Computed values

Hf6GeAs2 [P31m], neutral O interstitial, 27-atom cell, from the pure elements / GGA-PBEsol / formation energy: -3.72 eV
Nb14RuPt [Cmmm], neutral Nb vacancy (site 2 of 6), 32-atom cell, from the pure elements / HSE (remark: doubtful: it includes the strain energy of another functional's geometry) / formation energy: 3.34 eV
BiLaBa [I4/mmm, tetragonal], neutral antisite La on the Ba sublattice, 30-atom supercell, referenced to the pure elements / HSE (remark: doubtful: it includes the strain energy of another functional's geometry) / formation energy: 0.52 eV
Pd9Nb2Sb [P4/mmm, tetragonal], neutral Pd vacancy (site 2 of 4), 24-atom supercell, referenced to the pure elements / PET-MAD-S 1.6 (machine-learned potential) / formation energy: 2.18 eV
HfZr2NbZn8 [Cm], neutral Zn vacancy (site 3 of 4), 36-atom cell, from the pure elements / GGA-PBEsol / formation energy: 2.06 eV
In3YTe4 [R-3m, rhombohedral], neutral native In interstitial, 32-atom supercell, referenced to the pure elements / GGA-PBEsol (remark: doubtful) / formation energy: 1.01 eV
strontium orthostannate (Sr2SnO4) [Pbam, orthorhombic], neutral Sn vacancy, 28-atom supercell, referenced to the pure elements / r²SCAN / formation energy: 10.79 eV
MoWTaSi6 [I4mm, tetragonal], neutral Si vacancy (next to 4 Mo, 5 Si and 1 W), 36-atom supercell, referenced to the pure elements / GGA-PBEsol (remark: doubtful) / formation energy: 3.24 eV
La4AgAl [P4/mmm], neutral La vacancy (next to 1 Ag, 4 Al and 9 La), 24-atom cell, from the pure elements / HSE (remark: doubtful: it includes the strain energy of another functional's geometry) / formation energy: 0.49 eV
Pt2Co5Rh [I4/mmm, tetragonal], neutral antisite Pt on the Co sublattice (next to 8 Co and 4 Pt), 32-atom supercell, referenced to the pure elements / GGA-PBEsol / formation energy: -0.16 eV
CaPdO3 [Cmcm], neutral O vacancy (4-fold site), 30-atom cell, from the pure elements / BEEF-vdW (remark: doubtful: it includes the strain energy of another functional's geometry) / formation energy: 1.75 eV
BiMnS2Cl [Pnma, orthorhombic], neutral Cl vacancy, 40-atom supercell, referenced to the pure elements / r²SCAN (remark: not the ground state) / formation energy: 3.59 eV